crystal & case & theory & remark & mean cation Bader charge in cation plane 7 [e] & mean cation Bader charge in cation plane 8 [e] \\
\hline
MoSi₂(110)/wz-AlN(0001)/MoSi₂(110) stack in short circuit & 8 cation planes thick, tetragonal MoSi2 strained to fit the film, abrupt single-domain model, polarized from bottom to top, with one N vacancy in the outermost layer at the top interface, one per 75 Å², neutral cell, planes counted from the interface that the polarization points away from & r2SCAN+rVV10 & not checked against measurements; an electrode reconstructed & 2.33 & 2.06 \\